rhombohedral Pd$_{3}$Au$_{2}$In$_{2}$ in R$\bar{3}$m, #166
functional: r2SCAN
states at the Fermi level per eV per atom of its element (Pd 4d): 0.23
states at the Fermi level per eV per atom of its element (Au 5d): 0.085
states at the Fermi level per eV per atom of its element (In 5s): 0.087
states at the Fermi level per eV per atom of its element (In 5p): 0.38

hexagonal YCuIn in P6$_{3}$/mmc, #194
functional: r2SCAN
states at the Fermi level per eV per atom of its element (Y 4d): 0.73
states at the Fermi level per eV per atom of its element (Cu 3d): 0.13
states at the Fermi level per eV per atom of its element (In 5s): 0.011
states at the Fermi level per eV per atom of its element (In 5p): 0.50